Calculated properties

Mg2SnSiN4 in I-4, neutral Sn interstitial, 32-atom cell, from the pure elements; DFT (PBEsol); formation energy E$_{f}$: 7.75 eV